Simulation summary

| Compound | Space group | Theory | Theoretical direct band gap [eV] | Bandgap calculated with spin–orbit coupling (SOC) [eV] |
|---|---|---|---|---|
| PbY2O4 | Fd-3m | r2SCAN | 3.47 | 2.89 |